Calculated properties

compound	symmetry	system	method	remark	result
cubic NbO3Sr	-	ε_[110] = -1%, uniaxial	DFT (PBE)	doubtful	density of states within about 0.2 eV of the Fermi level 0.250 states/eV per atom
CNb2O2Ta	Cm, monoclinic	-	SevenNet-l3i5 (machine-learned potential)	-	energy of formation -1.10 eV per atom
BeSiZr	P63/mmc, hexagonal	biaxial ε∥ = +0.75%, (10-10) plane	DFT (r2SCAN)	-	energy relative to the unstrained cell 1.517 meV/atom; mean in-plane stress, positive in tension 2.303 GPa
CdO6Sn2Zn	R3, rhombohedral	-	DFT (PBE)	-	lowest optical phonon at the zone centre (negative if imaginary) 99.00 cm⁻¹